DFT results

Formula, Space group, System, Method, Remark, Result
amorphous SiO2 surface at a coverage of 4.1 OH per nm², -, "O atom (bonded to C and Ti, and to Si of the surface) of intact adsorbed Ti(OMe)4, coverage 0.69 per nm²", r2SCAN+rVV10, "one small patch, and a learned potential made the glass; the surface is metastable, as it has a lower form", r(O-C) 1.44 Å; r(O-Ti) 2.12 Å; interatomic distance of the O-Si bond (adsorbate to substrate) 1.71 Å; height h above the top non-H atom of the adsorbate-free slab 0.2 Å
gaseous CoMe2, -, name: dimethylcobalt, CCSD(T)//ωB97X-D3(BJ), "not checked against measurements; not a one-electron transition, so may not be a spectrum's first strong band", vertical ionization energy 8.72 eV
"initially bare Si(100), with buckled dimers (p(2×2)), then modified (added F: 3.4 per nm²)", -, "recoil ejection of F from the surface, kick along the outward normal to the F atom, which has 1 F-Si bond to the surface and is outermost, 1.18 nm² cell at 0 K", HSE06 on r2SCAN geometries, the same calculation in r2SCAN missed its lab check on differences between elements' cohesive energies, "E_removal (neutral F to infinite separation, unrelaxed) 5.65 eV"
the reaction TiBr3* → TiBr2* + Br* on Al-terminated γ-TiAl(110), -, -, harmonic transition-state theory on rev-vdW-DF2, this method missed its lab check on barriers, base-10 logarithm of the forward reaction rate constant in s⁻¹ at 200 °C 8.8; base-10 logarithm of the forward reaction rate constant in s⁻¹ at 300 °C 9.4; base-10 logarithm of the forward reaction rate constant in s⁻¹ at 400 °C 9.9; log10 of the reverse reaction rate per site in s⁻¹ at unit coverages and 300 °C 11.3
the reaction RuH2(PF3)4* → RuH2(PF3)3* + PF3* on Ru(0001) precovered with 5.7 CO per nm², -, 1.59 nm² cell, optB88-vdW//rev-vdW-DF2, the same calculation in rev-vdW-DF2 missed its lab check on clean surfaces' barriers; further bonds break past the saddle, reverse Ea relative to isolated adsorbed products 1.75 eV; TS energy vs. gas-phase reactant -1.72 eV
"Gd/F co-substituted polar orthorhombic HfO2, Gd at 6.25% of the cation sublattice and F at 3.12% of the anion sublattice", -, "stress-free, one quasi-random Hf30Gd2O62F2 cell, single domain, axis 1 the long one and 3 along the polarization as counted from fluorite", r²SCAN, not checked against measurements, stiffness tensor element c44 91 GPa; stiffness tensor element c55 85 GPa; stiffness tensor element c66 126 GPa
amorphous InGaZnO4 (cooled at 270 K/ps), -, "In atom (bonded to 5 O at 2.06 to 2.29 Å), defect-free, quenched sample 8", r2SCAN with semicore states, "such values missed their lab check, which had only other elements; a learned potential made the glass", C_Q (e²qQ/h) of ¹¹⁵In 208 MHz
gaseous Y(hfac)3, -, hfac: hexafluoroacetylacetonato, PBE0-D3(BJ), -, "total dipole moment 0.00 D; highest occupied molecular orbital (HOMO) energy -8.32 eV; calculated HOMO/LUMO gap, ΔEH-L 4.93 eV; ZPVE 527.9 kJ/mol; absolute entropy at 298 K (standard state) 978 J/(mol K); ω of the strongest IR band (harmonic) 1701 cm-1"
zinc oxide (ZnO), -, "N atom occupying an O lattice site next to a F atom occupying an O lattice site (NO–FO), charge 0, Cs symmetry, local vibrational mode: the 3rd highest of 4, in a phonon gap", r²SCAN, "its lab check passed, but had no case like this", harmonic wavenumber ν̃ 282 cm-1; harmonic wavenumber for a supercell of 72 lattice sites with single-k-point sampling 274 cm-1
bare bixbyite-type In2O3(111), -, "top In atom (originally bonded to 5 O) carrying 3 Cl and 1 DME (the surface has 3 H on its O atoms; DME = 1,2-dimethoxyethane), 1.78 nm² cell", r2SCAN+rVV10, a state may be metastable, q_Bader(In) 1.85 e; total Bader charge of the ligands -1.80 e; outward shift of the In atom 2.64 Å; length of the shortest bond between In and a surface atom 2.14 Å; number of bonds still linking the In atom to the surface 1
zinc-blende GeSi, -, "In atom occupying a Ge lattice site (InGe), ordered model, charge -1, no free-carrier scattering, 1e20 defects/cm³, 300 K, relaxation-time approximation", r2SCAN + T-matrix and Boltzmann transport, "this method missed its lab check on dopants that give free carriers; the real, disordered material conducts heat much less well", phonon frequency at 50% cumulative lattice thermal conductivity 1.6 THz; MFP at the 50% point of the phonon thermal conductivity accumulation function 840 nm
a free-standing (110) film of 6 cation layers cut from tetragonal (P42/nmc) Hf0.5Zr0.5O2, -, "indexed on a 3.6 × 3.6 × 5.2 Å cell, Hf and Zr in alternate planes, with 2 H2O taken up on each face per 26 Å² cell", one-shot HSE06 on r2SCAN+rVV10 orbitals and geometries, not checked against measurements; it may have no barrier to the lower form; sensitive to the arrangement of H; only metastable, "ionisation energy minus that of the adsorbate-free film (taken from the bulk valence band edge, mean of both sides) -2.12 eV"
near-interfacial C_i defect in the SiO2-on-4H-SiC(11-20) structure, -, "0.9 Å into the 4H-SiC from interface 1, bonded to 1 C + 2 Si at charge +2, bonded to 1 C + 3 Si at charge -2", r²SCAN, one site in one model; a lower state of another sort isn't counted; the defect moves or rebonds away from this site; the same calculation in HSE06 missed its lab check, effective correlation energy U_eff at charge state +1 0.95 eV; effective correlation energy U_eff at charge state 0 2.37 eV
adsorbed SiCl on the (111) surface of molybdenum, -, 1.2 nm² cell, RPBE//rev-vdW-DF2, at best metastable in rev-vdW-DF2, "ΔEf per adsorbate at θ = 9.2 nm⁻² (ref. SiH4(g), HCl(g), H2(g)) -1.78 eV; ΔEf per adsorbate at θ = 11.6 nm⁻² (ref. SiH4(g), HCl(g), H2(g)) -1.31 eV"
the gas-phase dissociation GeMeCl → GeCl + CH3, -, -, r2SCAN-D4//ωB97X-D3(BJ), not checked against measurements, BDE(0 K) 2.52 eV
[GaF(OH)(H2O)4]⁺ in aqueous solution, -, "octahedral, singlet", ωB97M-V/SMD//B3LYP-D4 with 12 explicit outer waters, -, sum of IAO charges on the outer-shell water molecules 0.39 e
ZnSe, F-43m, "perfect 60° dislocation, Burgers vector 1/2⟨110⟩, line along ⟨110⟩, glide plane (111), lowest core structure found, dipole array with cores 19 Å apart", r²SCAN, "the same calculation in HSE06 missed its lab check; the cell has little or no gap, so it may not be converged; bands overlap or are partly filled", "topmost filled level over both cores, measured from the top of the bulk valence band, at a bulk gap of 1.88 eV 0.28 eV; energy of the lowest empty state with respect to the top of the bulk valence band, taken over both cores, at a bulk energy gap of 1.88 eV 0.27 eV"
a free-standing (001) film of 6 cation layers cut from polar orthorhombic (Pca21) ZrO2, -, "polar axis c, with 1 NH3 taken up on each face per 27 Å² cell, faces named by its polarization as cut", r2SCAN+rVV10, "not checked against measurements; the film left that phase as it relaxed, and what it became depends on the search", "surface excess energy per unit area relative to the parent crystal and gaseous NH3 at 0 K, averaged over both sides 1.049 J/m2; relative energy (references: bulk monoclinic P21/c and free NH3, 0 K) 326.2 meV per cation"
tetragonal ZrSiO4, I4_1/amd, "interstitial H atom next to a F atom occupying an O lattice site (H(i)–F(O)), charge -1, C1 symmetry, local vibrational mode: the 3rd highest of 4, a bend or wag of H across its bond to Si, in a phonon gap", RPBE at r2SCAN's lattice, "its lab check passed, but had no case like this", harmonic wavenumber ν̃ 807 cm-1
FeSi-type RuSi, P213, interstitial Ti, r²SCAN, the guest may have taken a host atom's site, Ti–Si nearest-neighbour bond length for charge +2 2.42 Å
amorphous indium gallium oxide with an atomic In:Ga ratio of 3:1, -, "O atom (bonded to 2 In and 1 Ga; 2.42 Å from the defect) at interstitial H (charge -1; as a hydroxyl; nearest metals Ga at 2.5 Å, In at 2.6 Å, In at 2.9 Å, Ga at 3.0 Å and In at 3.1 Å)", r²SCAN, "such values missed their lab check; a learned potential made the glass; metals trap two of the electrons, and in HSE06 such forms are almost never as stable as charge +1", oxygen-17 quadrupolar coupling C_Q 4.47 MHz; electric-field-gradient (EFG) asymmetry η 0.57
β-Si3N4(0001) with 6.0 OH and 6.0 NH per nm², -, "reaction EtOH → OEt* + H* (by O-H scission, opening one of the surface's Si-N bonds; EtOH = ethanol), 1.50 nm² cell", r2SCAN+rVV10, the slab has a lower form, bond distance of the new H-N bond in the final state 1.01 Å; bond distance of the new O-Si bond in the final state 1.66 Å
isolated Li⁰–Sb⁰ atom pair, -, "lowest electronic state found, spin-unrestricted", scalar-relativistic r2SCAN, -, net number of unpaired electrons at 0.8 Å 0.00; net number of unpaired electrons at 0.9 Å 0.00; net number of unpaired electrons at 1 Å 0.00; net number of unpaired electrons at 1.1 Å 0.00; net number of unpaired electrons at 1.2 Å 0.00; net number of unpaired electrons at 1.3 Å 0.00
bare Pt(111) surface, -, "reaction HfCl4 → HfCl3* + Cl* at a full inhibitor layer of aniline (bound by aniline → aniline*; 1.8 per nm²), 1.67 nm² cell", r2SCAN+rVV10, -, Bader net atomic charge of the reacting Hf at the saddle point 2.27 e; Bader net atomic charge of the reacting Cl at the saddle point -0.57 e